Calculated properties

Task: estimate the DFT-r2SCAN result for the Ga$_{Ge}$ defect in IrTiGe (space group P$\bar{6}$m2) (1 out of 12).
Answer: energy of substitution -0.06 eV

Q: What does DFT-r2SCAN give for the Y$_{Sn}$ defect in L12 SnNi$_{3}$ (space group Pm$\bar{3}$m) (1 out of 8)?
A: The energy of substitution is 0.06 eV.

Q: What does DFT-HSE06 give for Na substituting for La in T′-La2CuO4 (space group I4/mmm) (1 in 10)?
A: The energy of substitution is 9.65 eV.

Q: What does DFT-PBEsol give for the Zn$_{Cr}$ defect in C11b AlCr$_{2}$ (1 out of 18)?
A: The energy of substitution is 0.74 eV.

Task: estimate the mBEEF result for Te substituting for Se (site 6 of 6) in TiMo2Se6 (space group P3m1) (1 in 24) (remark: doubtful: it includes the strain energy of another functional's geometry).
Answer: energy of substitution 0.46 eV

Q: What does DFT-r2SCAN give for the Ti$_{Nb}$ defect in NbHf$_{2}$Sb (space group P4/mmm) (1 out of 8)?
A: The energy of substitution is 0.12 eV.

Task: estimate the PBEsol+D3(BJ) result for the Sb$_{Ga}$ defect in GaAs (1 out of 16) (remark: doubtful: it includes the strain energy of another functional's geometry).
Answer: energy of substitution 2.44 eV

Task: estimate the MACE-MPA-0 (machine-learned potential) result for the Sb$_{P}$ defect (site 4 of 4) in GaIn$_{2}$P$_{3}$ (space group Pmm2) (1 out of 12).
Answer: energy of substitution 0.67 eV

Q: What does MACE-MPA-0 (machine-learned potential) give for the Hg$_{In}$ defect in AlInCu$_{2}$Te$_{4}$ (space group I$\bar{4}$) (1 out of 5)?
A: The energy of substitution is 0.46 eV.

Q: What does BLYP give for the Ge$_{Si}$ defect in VTi$_{2}$Si$_{2}$ (space group P4/mbm) (1 out of 12) (remark: doubtful: it includes the strain energy of another functional's geometry)?
A: The energy of substitution is 0.38 eV.

Q: What does optPBE-vdW give for Gd substituting for Nb in NbS (space group P3m1) (1 in 18) (remark: doubtful: it includes the strain energy of another functional's geometry)?
A: The energy of substitution is -1.32 eV.

Q: What does mBEEF give for Se substituting for O in rhombohedral KNbO3 (space group R3m) (1 in 21) (remark: doubtful: it includes the strain energy of another functional's geometry)?
A: The energy of substitution is 4.29 eV.

Q: What does OFR2 give for the As$_{P}$ defect in Pa$_{3}$P$_{4}$ (space group I$\bar{4}$3d) (1 out of 16) (remark: doubtful: it includes the strain energy of another functional's geometry)?
A: The energy of substitution is 0.38 eV.

Q: What does DFT-r2SCAN give for the Si$_{N}$ defect (site 2 of 2) in wurtzite-derived MgGeN$_{2}$ (1 out of 16)?
A: The energy of substitution is 5.23 eV.

Task: estimate the SevenNet-0 (machine-learned potential) result for the S$_{O}$ defect (4-fold site) in BaSiP$_{2}$O$_{8}$ (space group C2/m) (1 out of 24).
Answer: energy of substitution 3.30 eV

Task: estimate the MACE-MPA-0 (machine-learned potential) result for the Br$_{O}$ defect (site 3 of 3) in RuLaBa$_{2}$O$_{6}$ (space group P$\bar{1}$) (1 out of 18) (remark: not the ground state).
Answer: energy of substitution 2.69 eV

Task: estimate the r2SCAN+SOC result for Bi substituting for Ta (site 2 of 2) in Ta2WMoN4 (space group P2/m) (1 in 8) (remark: doubtful: it includes the strain energy of another functional's geometry).
Answer: energy of substitution 7.54 eV

Q: What does DFT-r2SCAN give for the Cl$_{S}$ defect (site 3 of 5) in Hf$_{3}$S$_{5}$Te (space group P3m1) (1 out of 20) (remark: doubtful: it includes the strain energy of another functional's geometry)?
A: The energy of substitution is 0.19 eV.

Task: estimate the SevenNet-l3i5 (machine-learned potential) result for O substituting for N in Zr3GeN (space group Cmcm) (1 in 6).
Answer: energy of substitution -1.03 eV

Task: estimate the DFT-PBEsol result for As substituting for Bi in Na2InBiI6 (space group R3) (1 in 4).
Answer: energy of substitution 1.19 eV

Q: What does PET-OMat-S (machine-learned potential) give for W substituting for Sc in ScFe4Ga (space group F-43m) (1 in 4)?
A: The energy of substitution is 1.06 eV.

Task: estimate the DFT-r2SCAN result for the Zn$_{Pd}$ defect in Pd$_{2}$MgCaSi$_{2}$ (space group P$\bar{3}$m1) (1 out of 18).
Answer: energy of substitution 1.18 eV

Q: What does r2SCAN+rVV10+SOC give for the Nb$_{Ta}$ defect (site 1 of 2) in PbTa$_{3}$S$_{6}$ (space group P6$_{3}$/mcm) (1 out of 12)?
A: The energy of substitution is -0.20 eV.

Task: estimate the DFT-HSE06 result for the Cr$_{Nb}$ defect (4-fold site) in Nb$_{5}$Si$_{3}$ (space group Fmmm) (1 out of 20) (remark: doubtful: it includes the strain energy of another functional's geometry).
Answer: energy of substitution 1.19 eV